Simulation summary

Compound & Space group & Theory & Remark & Formation energy [eV/atom] \\
\hline
rhombohedral N6 Nb5 V1 & R32 & LDA & doubtful: it includes the strain energy of another functional's geometry & -1.5 \\